fluorinated (111) surface of cubic bixbyite In<sub>2</sub>O<sub>3</sub>, 3.4 F atoms/nm², ligand transfer F* + HBr → Br* + HF, which hands Br to a top In atom (originally bonded to 3 O and 3 F), 1.78 nm² slab cell / RPBE//r²SCAN+rVV10 (remark: not checked against measurements; the reagent may bind far more strongly at the surface's O) / adsorption energy before reaction (negative if bound): 0.15 eV
non-crystalline In-Zn oxide of metal composition In:Zn = 1:1, O atom (bonded to 3 In and 1 Zn; 2.90 Å from the defect) at interstitial H (charge +1; as a hydroxyl; nearest metals Zn at 2.5 Å, Zn at 2.5 Å, Zn at 2.5 Å, In at 2.7 Å and In at 2.8 Å) / LAK on r²SCAN geometries (remark: such values missed their lab check; a learned potential made the glass; includes a lasting rearrangement of the glass) / ¹⁷O quadrupole coupling constant (C_Q): -2.82 MHz
zinc blende AsGa [F-43m, cubic], Bi-for-Ga substitution, charge +2, atom: As with 3 Ga at 2.48 Å and 1 Bi at 2.70 Å, 2.7 Å from the defect / r²SCAN / ground-state q<sub>Bader</sub>(As): -0.54 e / change in As Bader charge relative to the perfect crystal: 0.13 e
O-modified Al(110) (2.2 O nm⁻² added to the bare surface), recoil ejection of Al from the surface, one trajectory following a 8.335 eV push of Al directly away from the surface along its normal, 6 Al-Al and 2 Al-O bonds holding it, 1.29 Å beneath the uppermost atom, 0.90 nm² cell at 0 K / r²SCAN molecular dynamics / increase in potential energy at t = 7.16 fs: 1.36 eV / increase in potential energy at t = 15.94 fs: 1.37 eV / increase in potential energy at t = 24.91 fs: 1.42 eV / increase in potential energy at t = 36.33 fs: 3.75 eV / increase in potential energy at t = 48.25 fs: 4.21 eV / increase in potential energy at t = 58.51 fs: 3.29 eV
single Cr adatom on the Au(100) surface / r²SCAN+rVV10 / adatom–Au bond length (shortest) at the lowest-barrier diffusion transition state: 2.57 angstrom / transition-state height above the clean surface's topmost atom, for the lowest-barrier hop: 1.98 angstrom / Bader charge at the saddle point for the most favorable hop: 0.72 e / unsigned Hirshfeld spin moment of the adatom in the transition state for the easiest hop: 4.63 μB
α-Al2O3 [R-3c], Hf on Al's site next to a vacancy of Al, charge 0, spin 1, about C1 symmetry, nucleus: O with 3 Al at 1.88 to 1.95 Å, with the most spin / DD-PBE0 on HSE06 geometries / ¹⁷O A<sub>iso</sub>: -28.0 MHz / electron–nuclear dipolar coupling constant T for ¹⁷O (A∥ = A<sub>iso</sub> + 2T): -63.8 MHz / ¹⁷O quadrupolar coupling constant C<sub>Q</sub>: -13.9 MHz / local spin population from Voronoi analysis: 0.827 electrons
amorphous In-Ga-Zn-O (In:Ga:Zn = 2:3:1), O atom (bonded to 1 In and 2 Zn; 3.09 Å from the defect) at an O vacancy (charge +2; the missing O was bonded to 2 In and 2 Ga; nearest metals Ga at 2.4 Å, In at 2.5 Å, Ga at 2.6 Å, In at 2.9 Å and In at 3.6 Å) / HSE06 on r²SCAN geometries (remark: such values missed their lab check; a learned potential made the glass) / ¹⁷O quadrupole coupling constant (C_Q): -5.12 MHz
vacuum-separated Hf<sub>0.5</sub>Zr<sub>0.5</sub>O<sub>2</sub> (101) slab containing 6 cation planes and constructed from the tetragonal structure (space group P42/nmc), indexed on a 3.6 × 3.6 × 5.2 Å cell, Hf and Zr in alternate planes, bare, 2 Ga for Hf and 1 O vacancy per 45 Å² cell, dopants in the second cation layer / r²SCAN+rVV10 (remark: not checked against measurements; the doped film is only metastable; the k-mesh can miss a band edge) / IE (dopant-side face): 6.33 eV / ionization energy at the surface far from the dopants: 7.14 eV / electron affinity E<sub>ea</sub> of the film face nearer the dopant atoms: 2.68 eV / electron affinity of the far surface: 3.50 eV / computed band gap (counting any surface states): 3.64 eV
one additional O atom incorporated in an amorphous W<sub>50</sub>Si<sub>20</sub>N<sub>30</sub> matrix, most stable site in one supercell, with W atoms at 1.94, 1.96 and 2.01 Å / r²SCAN (remark: a learned potential made the glass) / O vibrational frequency (frozen host, lowest of three modes): 377 cm⁻¹ / intermediate of the three vibrational eigenfrequencies of the O atom in a static host: 557 cm⁻¹ / O vib. freq. (highest of 3, fixed host): 737 cm⁻¹
hexagonal GaN [P6<sub>3</sub>mc, hexagonal], nitrogen recoil atom, wurtzite, coordinated by 4 Ga, 192-atom supercell at 0 K, recoil direction about 3° from [000-1] and 3° from the direction to a bonded neighbor, impact parameter 0.1 Å with the Ga atom 1.9 Å ahead / r²SCAN molecular dynamics (remark: the pseudopotentials are a few % off in the closest collision) / highest kinetic energy reached by any atom except the primary knock-on atom after a recoil of 67.5 eV: 32.1 eV / highest kinetic energy reached by any atom except the primary knock-on atom after a recoil of 74 eV: 35.5 eV
adsorbate-free rutile-type TiO<sub>2</sub>(110), ordered monolayer of the thiol C11H22S (R-SH → RS* + H*, R = undec-10-enyl, H* on a surface anion), molecules packed at 5.23 per nm², 2 to a cell / rev-vdW-DF2 (remark: not checked against measurements; sensitive to the slab's thickness; not every molecule is bonded to the surface; protons moved, so the layer isn't quite the equation's product) / energy of reaction per attached molecule starting from the unfunctionalised substrate and the gas (negative if downhill): -1.41 eV / ΔE<sub>rxn</sub> per unit area (vs uncoated surface + gas, negative if exothermic): -7.4 eV/nm²
non-crystalline In-Zn oxide of metal composition In:Zn = 1:2, Zn atom (bonded to 4 O; 3.13 Å from the defect) at an O vacancy holding two H (charge 0; as two H on metals; the missing O was bonded to 1 In and 3 Zn; nearest metals Zn at 1.9 Å, Zn at 2.0 Å, In at 2.1 Å, Zn at 2.7 Å and Zn at 2.9 Å) / HSE06 on r²SCAN geometries (remark: such values missed their lab check; a learned potential made the glass) / ⁶⁷Zn NQCC (C_Q): 14.2 MHz
orthorhombic Si<sub>2</sub>Zr [Cmcm, orthorhombic], interstitial P, other low-lying configuration, P substitutes for a kicked-out Si, 3 Si and 4 Zr nearest neighbours, Si sublattice distorted, 0.36 Å off nearest ideal Si site / RPBE on rescaled r²SCAN geometries (remark: not checked against measurements) / E − E<sub>min</sub>, E<sub>min</sub> being r2SCAN's most stable P site (3 Si and 4 Zr neighbours, host Si off its ideal sites), without zero-point correction: 0.07 eV
cubic W [Im-3m, cubic], substitutional Sc (W site) at the mixed-character 1/2⟨111⟩ dislocation with 71° between line and Burgers vector, slip vector 1/2⟨111⟩ on (110), line sense along ⟨111⟩, one defect per 8.2 Å of dislocation length / GGA-PBEsol / Sc nearest-neighbour distance at the dislocation core: 2.75 angstrom / Loewdin partial charge of the scandium atom at the dislocation core: 0.24 e / distance from the dislocation core center to the most stable site: 2.3 angstrom / excess Voronoi volume of the lowest-energy site, evaluated in the undecorated dislocation core: 13.0 %
zinc blende CdS [F-43m, cubic], Te-for-S substitution, under the most favourable growth conditions for the dopant, Δμ_Te = 0 eV and Δμ_S = -0.48 eV relative to the elemental phases / r²SCAN with HSE06 band edges (remark: not checked against measurements) / formation energy (charge +2, Fermi level at VBM): 0.29 eV / formation energy (charge +1, Fermi level at VBM): 0.10 eV / formation energy (charge 0, Fermi level at VBM): 0.29 eV / defect formation energy E^f for a mid-gap Fermi level: 0.29 eV
non-crystalline In-Ga oxide of metal composition In:Ga = 3:1, In atom (bonded to 6 O; 3.15 Å from the defect) at interstitial H (charge -1; as a hydroxyl; nearest metals In at 2.6 Å, In at 2.6 Å, In at 2.7 Å, In at 2.7 Å and In at 3.1 Å) / r²SCAN (remark: such values missed their lab check, which had only other elements; a learned potential made the glass; metals trap two of the electrons, and in HSE06 such forms are almost never as stable as charge +1; includes a lasting rearrangement of the glass) / C_Q(¹¹⁵In): -227 MHz / asymmetry parameter of the nuclear quadrupole interaction: 0.31
Ni_Si defect 2.3 Å beneath the Mo/Si-terminated tetragonal MoSi<sub>2</sub>(110) surface / rev-vdW-DF2 (remark: this method missed its lab check on pure metals) / substitutional incorporation energy of Ni from its ferromagnetic elemental solid, with the displaced Si placed in solid Si: 1.52 eV / segregation energy relative to the equivalent site 4.5 Å below the surface (negative if this site is favored): -0.21 eV
amorphous SiO<sub>2</sub> with 4.1 OH/nm², band of the antisymmetric Si-O stretch of OH bonded to Si (mixed with the bend of OH bonded to Si; one mode per cell) at the reacting site before the step O-H* + HfCl4 → O-HfCl3* + HCl, 1.5 nm² per periodic cell / r²SCAN+rVV10 (remark: such values missed their lab check in r2SCAN+rVV10; one small patch, and a learned potential made the glass) / harmonic normal-mode frequency: 1034 cm⁻¹
reaction RuO(EtCp)* → Ru(EtCp)* + O* on Ru(10-15) precovered with 11.8 O per nm², slab cell with a surface area of 1.35 nm² / harmonic transition-state theory on RPBE//rev-vdW-DF2 (remark: the layer rearranges into a higher form than its reference, and a lower one may exist; the search may have missed a lower arrangement of the layer; may be too fast, as any rise to the separated fragments isn't counted) / log10(k<sub>f</sub>/s⁻¹) at 200 °C: -1.6 / log10(k<sub>f</sub>/s⁻¹) at 300 °C: 0.9 / log10(k<sub>f</sub>/s⁻¹) at 400 °C: 2.7
bare NiAl(110) surface, ordered monolayer of the sulfonic acid C6H6O3S (R-SO3H → RSO3* + ½ H2, R = phenyl), molecules packed at 4.33 per nm², 2 to a cell / rev-vdW-DF2 (remark: this kind of calculation missed its lab check; such tilts were far too large) / average chain tilt angle with respect to the surface normal: 15.5 deg
O-modified Cu(111) (1.5 O nm⁻² added to the bare surface), recoil ejection of CuO from the surface, kick along the outward normal to the group CuO as a whole with ligands that it shared with its neighbours, which has 9 Cu-Cu and 2 O-Cu bonds to the surface and whose Cu lies 1.09 Å below the highest atom, 0.66 nm² cell at 0 K / r²SCAN / mean copper-copper bond length to the surface before the kick: 2.56 angstrom / pre-kick mean O-Cu bond length to the surface: 1.88 angstrom / Cu-O interatomic distance within the group, before the kick: 1.88 angstrom / total Bader charge of the group before recoil: -0.75 e / pre-kick Bader charge of the kicked Cu: 0.24 e / average net atomic charge (Bader) per Cu atom bonded to it before the recoil is applied: 0.06 e
MgZnSe2 [P-4m2], Ge on Se's site, an ordered alloy / r²SCAN+rVV10 with HSE06 band edges (remark: the host's gap may be too narrow) / (2+/+) charge transition level above the VBM: 0.65 eV / (2+/+) charge transition level below the CBM: 2.29 eV / (+/0) charge transition level above the VBM: 0.92 eV / (+/0) charge transition level below the CBM: 2.02 eV / (0/-) charge transition level above the VBM: 1.87 eV / (0/-) charge transition level below the CBM: 1.07 eV
amorphous In-Ga-Zn-O (In:Ga:Zn = 3:1:1), O atom (bonded to 2 In and 1 Zn; 1.97 Å from the defect) at interstitial H (charge +1; as a hydroxyl; nearest metals Ga at 2.4 Å, In at 2.6 Å, In at 2.7 Å, Zn at 2.8 Å and In at 3.0 Å) / LAK on r²SCAN geometries (remark: such values missed their lab check; a learned potential made the glass; the sign means little, as η is near 1) / ¹⁷O quadrupole coupling constant (C_Q): -3.77 MHz
Y-doped polar orthorhombic HfO<sub>2</sub> (Pca2₁) with Y on 6.25% of cation sites and charge-compensating vacancies on 1.56% of O sites, (111) film, biaxial strain ε = 0%, one Hf<sub>30</sub>Y<sub>2</sub>O<sub>63</sub> quasirandom cell, lowest-lying unconstrained +P to −P path found, 32 f.u. / r²SCAN (remark: not checked against measurements) / polarization switching barrier: 44.2 meV per formula unit
amorphous Nb2O5, reaction Nb-O + CH3OH → Nb-OCH3 + H-O of one molecule with one Nb-O bond, at one 2.15 Å bond picked as typical, with the attacked Nb bonded to 6 O, and the leaving O to 3 Nb at angles of 118° and 131° to the bond / r²SCAN+rVV10 (remark: barely checked against measurements; a learned potential made the glass; other bonds change too; probably about 0.2 eV too low, to judge by coupled cluster on molecules; the search is unsure in glasses with a metal; the attacked bond doesn't fully break) / TS energy (relative to the isolated molecule and bare glass): 1.69 eV
non-crystalline In-Ga oxide of metal composition In:Ga = 2:1, In atom (bonded to 5 O; 3.62 Å from the defect) at an O vacancy (charge +2; the missing O was bonded to 1 In and 2 Ga; nearest metals Ga at 2.1 Å, In at 2.2 Å, Ga at 2.6 Å, Ga at 2.8 Å and In at 3.6 Å) / r²SCAN (remark: not checked against measurements; a learned potential made the glass; includes a lasting rearrangement of the glass; without the cell's charged background, about 0.2 eV higher per unit of positive charge; with the core hole its sign may differ) / In 1s XPS binding energy shift (initial-state approximation) referenced to the mean of all In sites in the defect-free film: -0.50 eV / In 1s binding energy shift without final-state effects, relative to the same atom in the absence of the defect: -0.07 eV
Se-substituted polar orthorhombic Hf<sub>0.5</sub>Zr<sub>0.5</sub>O<sub>2</sub> (Pca2_1) with Se on 1.56% of the anion sites, fully relaxed Hf<sub>16</sub>Zr<sub>16</sub>O<sub>63</sub>Se supercell, one special quasi-random structure / LDA (remark: not checked against measurements) / mean optical dielectric constant: 5.49
monoclinic O<sub>2</sub>Zr [P2<sub>1</sub>/c, monoclinic], interstitial N, spin-polarized, total moment 1 μB at charge state 0 and 0 μB at charge state -1, not the lowest-energy structure but a metastable one at charge state 0 / DD-r²SCAN + one-dimensional multiphonon theory with HSE06 coupling (remark: one charge is never the lowest (negative U); the host also self-traps holes; from an extrapolated curve; other routes probably dominate; depends on where the coupling is taken; such values missed their lab check badly, and real capture can be far faster) / direct multiphonon hole capture cross-section at 300 K, charge state -1: 6e-18 cm²
bilayer of GaSe-type GaInS2 (S-In-Ga-S from the bottom) on SnSe2 in AbC BccB stacking, stacking notation starts at the bottom, capitals mark anions, common in-plane lattice imposed on the layers / r²SCAN+rVV10 (remark: not checked against measurements) / energy relative to AbC AbbA stacking: 0.36 meV per unit cell / interlayer spacing d (between the facing atomic planes): 3.145 angstrom / electrostatic potential of the top vacuum region relative to the bottom one: 324.0 mV / interlayer shear phonon frequency with the layers treated as rigid: 14.2 cm⁻¹ / interlayer breathing mode frequency in the rigid-layer approximation: 27.3 cm⁻¹ / bottom-to-top interlayer electron transfer Δn: 0.21 ×10¹² cm⁻²
interstitial C near the interface of nitrided SiO2 on the polar faces of 4H-SiC, 5.6 Å into the amorphous SiO2 from interface 1, the Si face, (0001), of 4H-SiC against nitrided SiO2, bonded to 1 O + 1 Si at charge +2, bonded to 1 O + 2 Si at charge -1 / HSE (remark: one site in one model) / M<sub>tot</sub> (spin) for charge state +2: 0.00 μB / d(C–O), shortest bond of the C atom, q = +2: 1.109 angstrom / IAO charge on the carbon atom (q = +2): 0.35 e
hexagonal Si<sub>2</sub>V [P6<sub>2</sub>22, hexagonal], oxygen atoms inserted at random interstitial positions, defect-to-lattice-site ratio 3.2:100, initial spin moments aligned parallel, no thermal displacements, directional average, majority and minority spin channels as parallel resistors / PBEsol + Kubo-Greenwood (remark: not checked against measurements; spin mixing could raise it; the host has few or slow carriers, so it may be off severalfold; the interstitials may not be on their most stable site; another site could change it twofold or more) / ρ<sub>0</sub>: 135 uOhm cm / ratio of residual resistivity ρ<sub>0</sub> to defect content: 43 μΩ cm per % of sites
interstitial O in non-crystalline Ga-Zn oxide of metal ratio Ga:Zn = 2:1, at a site where it rests at charge 0 as a peroxide ion, with O bonded to Ga at 1.95 Å, Zn at 2.03 Å, Ga at 2.03 Å, and O bonded to Ga at 1.99 Å, Zn at 2.22 Å, Fermi level at the conduction band minimum, against ½O2 / HISS (remark: a learned potential made the glass; not checked against measurements, and a related check on crystals missed; one site in one model) / E<sub>f</sub> (q = 0): 1.47 eV